Computed values

1. Lu8Y7TiO18(O2)7 (P1), (010) surface: r2SCAN surface energy γ 1.30 J m⁻²
2. Ti3NbIn2N2 (P3m1), (10-12) surface: r2SCAN surface energy γ 1.70 J m⁻²
3. Ni₈Tl₇Na₈GeF₄₈(001) (#5): r2SCAN (remark: may be polar) surface energy γ 0.29 J m⁻²
4. MoZrSi(001) (#62): LDA surface energy γ 2.70 J m⁻²
5. KGa3Ge (I4mm), (103) surface: r²SCAN+rVV10 surface energy γ 0.76 J m⁻²
6. Y2PbO (I-42d), (112) surface: r2SCAN surface energy γ 0.71 J m⁻²
7. ZnNi₁₆Mn₁₅(110) (#225): r2SCAN surface energy γ 2.03 J m⁻²
8. Pd5HgP (P4/mmm), (001) surface: r2SCAN surface energy γ 1.20 J m⁻²
9. Al₁₅Y₁₆SiO₄₈(1-11) (#2): r2SCAN surface energy γ 1.49 J m⁻²
10. lithium zinc arsenide(103) (#129): r2SCAN surface energy γ 0.47 J m⁻²
11. CaPdIn5 (P4/mmm), (113) surface: r2SCAN surface energy γ 0.69 J m⁻²
12. pyrochlore samarium stannate(110): r2SCAN (remark: may be polar) surface energy γ 1.68 J m⁻²